| Crystal | Symmetry | System | Functional | Result |
|---|---|---|---|---|
| tetragonal ZrAgZnC2 | I-4m2 | (100) surface, 8.1 Å thin film | revPBE | density of states within about 0.2 eV of the Fermi level 0.289 states/eV per atom |
| spinel Co3O4 | - | neutral cobalt vacancy (6-fold site), 28-site supercell | DFT-PBE | computed gap between filled and empty levels 0.000 eV |